We ran HSE06 on tetragonal F$_3$KLi$_2$(100) (space group #139) (5.6 Å thick layer) and found that its calculated band gap is 7.7 eV.
When trigonal Cu$_2$Ir(0001) (space group #164) (12.6 Å thick layer) is calculated with PBEsol, the calculated band gap is 0.0 eV.